Calculations on molybdenum diphosphide (MoP2) (C2/m) with DFT (PBE) yield an occupied Mo d-band center of -3.29 eV.